biaxially strained (+3.0%) clean Si(001)-(2×1), reaction Sb (second layer) + Si (top layer) → Sb (top layer) + Si (second layer) (direct exchange between the top two layers; the two bonded atoms swap places directly, with no adatom or vacancy to help), periodic surface cell, 2.51 nm² by HSE06-D3(BJ)//r²SCAN+rVV10 (remark: not checked against measurements; a bare dimer is flat rather than buckled in some state; its electronic state is in doubt; on this stretched face a flat dimer may be lower) => reaction energy -0.90 eV
the gas-phase ligand exchange RhCp(CO)2 + AlCl3 → RhCl(CO)2 + AlCpCl2 by ωB97X-D3(BJ) => Rh-Cl distance (new bond in the first product) 2.24 Å, Rh-Cl Mayer bond order (new bond in the first product) 0.84, Hirshfeld charge on the Rh in the first product 0.27 e, Al-C distance (new bond in the second product) 2.19 Å, Al-C Mayer bond order (new bond in the second product) 2.18, Hirshfeld charge on the Al in the second product 0.46 e
wurtzite-structure GaN containing 8.33 at.% strontium and 8.33 at.% tin relative to total cations, unstressed, disorder represented by a single Ga40Sr4Sn4N48 quasirandom cell by r²SCAN+rVV10 => effective coordination number of N 3.7, mean bond length of N 1.969 Å
dissociation of Al(CH3CH(CH2)CH3)Cl* into AlCl* and CH3CH(CH2)CH3* on Al-terminated γ-TiAl(110) by optB88-vdW//rev-vdW-DF2 (remark: this method puts whole depositions too far uphill) => reaction energy (each species adsorbed separately) 0.38 eV
gaseous Ga(AsH3)⁺, singlet, cation of: (arsine)gallium by ωB97X-D3(BJ) => Ga-As distance 2.845 Å
1T'-MoTe2, relaxed using the r2SCAN functional, b the shortest axis and c the longest by LAK + Boltzmann transport with a constant relaxation time (remark: the same calculation in r2SCAN missed its lab check on Hall coefficients for a constant mean free path; without dispersion, so weakly bound layers or chains may lie too far apart; its Fermi surface is small, so slight doping could change this greatly; so anisotropic that a polycrystal's value can lie far from the mean) => ordinary weak-field Hall coefficient at 295 K (negative if electron-like) (averaged over directions) -111 ×10⁻¹⁰ m³/C
α-quartz SiO2 (P3221), Al on Si's site next to F on O's site, charge -1, spin 1/2, about C1 symmetry, nucleus: F with 1 Al at 1.76 Å, part of the defect, 2.08 Å from the atom with the most spin by PBEsol on HSE06 geometries (remark: this charge is never the stable one; in a test radical the isotropic part was over 25% off the all-electron value) => isotropic ¹⁹F hyperfine coupling a 907 MHz, axial ¹⁹F hyperfine coupling b (A∥ = a + 2b) 208 MHz
L12 Rh3Sc, relaxed using the r2SCAN functional by LAK + Boltzmann transport with a constant mean free path (remark: not checked against measurements) => transverse orbital magnetoresistance Δρ/ρ (averaged over three axes, with field times mean free path at 100 T nm) 0.76 %, transverse orbital magnetoresistance Δρ/ρ (averaged over three axes, with field times mean free path at 1000 T nm) 29 %, longitudinal orbital magnetoresistance Δρ/ρ (averaged over three axes, with field times mean free path at 100 T nm) 0.20 %, longitudinal orbital magnetoresistance Δρ/ρ (averaged over three axes, with field times mean free path at 1000 T nm) 2.7 %
the gas-phase reaction Hf(OMe)3(OiPr) → Hf(OH)(OMe)3 + propene by transition-state theory on PBE0-D3(BJ) (remark: not checked against measurements) => log10 of the high-pressure rate constant in s⁻¹ (200 °C) -15.6, log10 of the high-pressure rate constant in s⁻¹ (300 °C) -10.5, log10 of the high-pressure rate constant in s⁻¹ (400 °C) -6.8
AlMe3 adsorbed on hydroxylated monoclinic HfO2(-111), with 2.3 terminal OH and 2.3 bridging OH per nm², undissociated, 0.76 molecules/nm² by RPA+rSE@PBEsol//r²SCAN+rVV10 (remark: not checked against measurements; counts from the monomer, though the vapour can be largely dimers) => adsorption energy (negative if bound) -1.99 eV
amorphous Ga2O3, Ga atom (with a share of the trapped electrons; neighbours O at 1.93, 1.93 and 1.94 Å; nearest metal Ga at 2.46 Å; 1.14 Å from the defect) at an O vacancy (charge 0; the missing O was bonded to 3 Ga; nearest metals Ga at 1.1 Å, Ga at 1.7 Å, Ga at 2.6 Å, Ga at 3.1 Å and Ga at 3.5 Å) by DFT-r2SCAN (remark: a learned potential made the glass) => gain of s electrons in the atom's sphere (relative to the same atom without the defect) 0.13
α-Al2O3, (C_O–C_O) defect complex, charge -2, C1 symmetry, local vibrational mode: the highest of 2 found about its light atoms, shared by the defect's C and C by DFT-r2SCAN (remark: its lab check passed, but had no case like this) => isotope shift of the harmonic wavenumber (¹³C in place of ¹²C at both of the defect's C) -29.8 cm-1
transition state of the gas-phase reaction Si(CH3)3(N(CH3)2) + cyclo[OSiH2OSiH2OSiH2OSiH2] → Si(CH3)3(OSiH2OSiH2OSiH2OSiH2N(CH3)2), singlet path; second reactant: a molecular model of a siloxane ring of four Si; surface modeled: silica by ωB97X-D3(BJ) => Si-N distance (breaking bond) 1.99 Å, Si-N Mayer bond order (breaking bond) 0.64, Si-O distance (breaking bond) 1.92 Å, Si-O Mayer bond order (breaking bond) 0.58, Si-O distance (forming bond) 1.93 Å, Si-O Mayer bond order (forming bond) 0.57
substitutional N at the O site in amorphous InGaZnO4 quenched at 270 K/ps, averaged across sites by DD-PBE0 (remark: a learned potential made the glass; not checked against measurements, and a related check on crystals missed; a single hole may be bound too weakly) => transition level below conduction band (+1/0) 1.23 eV, transition level below conduction band (0/-1) 1.34 eV, transition level above valence band (+1/0) 2.20 eV, transition level above valence band (0/-1) 2.09 eV
Au2Ca5 (C2/c, no. 15), r2SCAN-relaxed structure, b < c < a by r²SCAN + SOC => mean Fermi velocity 3.37 ×10⁵ m/s
gaseous TaH2, name: tantalum dihydride by ωB97M-V without VV10//ωB97X-D3(BJ) (remark: a ground state's spin is unsure) => dipole moment 1.91 D